Simulation summary

Task: estimate the PET-MAD-S 1.6 (machine-learned potential) result for Fr5CuO2Te (P4/mmm) (biaxially strained by -2% in the (110) plane).
Answer: min. optical phonon freq. at Γ (imag. as negative) 16.89 cm⁻¹

Task: estimate the DFT-r2SCAN result for MgCd5Se6 (R3).
Answer: min. optical phonon freq. at Γ (imag. as negative) 35.91 cm⁻¹, mean high-frequency relative permittivity 5.897 and mean long-wavelength refractive index 2.428

Q: What does r2SCAN+D4 give for SrMg2O3 (Immm)?
A: The min. optical phonon freq. at Γ (imag. as negative) is 115.3 cm⁻¹, the mean high-frequency relative permittivity is 3.273 and the mean long-wavelength refractive index is 1.809.

Task: estimate the DFT-r2SCAN result for Hg4SSeTe2 (P3m1).
Answer: min. optical phonon freq. at Γ (imag. as negative) 14.87 cm⁻¹

Q: What does HSE12s give for Cd2SnSiAs4 (I-42m)?
A: The min. optical phonon freq. at Γ (imag. as negative) is 54.40 cm⁻¹.

Q: What does PET-OMAD-S (machine-learned potential) give for In2Al3As4Bi (R3m)?
A: The min. optical phonon freq. at Γ (imag. as negative) is 28.51 cm⁻¹, the isotropic average of the lattice thermal conductivity tensor at 300 K is 6.517 W/m-K, the κph(300 K) perpendicular to the c axis is 8.250 W/m-K, the c-axis κ_lat at 300 K is 3.049 W/m-K and the mean κ_lat of the monoisotopic crystal at T = 300 K is 6.519 W/m-K.

Q: What does DFT-r2SCAN give for RaSrBr4 (R-3m) (biaxially strained by +1% in the (0001) plane)?
A: The min. optical phonon freq. at Γ (imag. as negative) is 42.39 cm⁻¹, the mean high-frequency relative permittivity is 3.039, the mean long-wavelength refractive index is 1.743 and the double refraction (ne − no) is -0.001.

Q: What does DFT-PBEsol give for ScHfMo4 (F-43m)?
A: The min. optical phonon freq. at Γ (imag. as negative) is 138.4 cm⁻¹, the total EPC strength λ is 0.380 and the electronic MFP λe (T = 300 K) is 6.648 nm.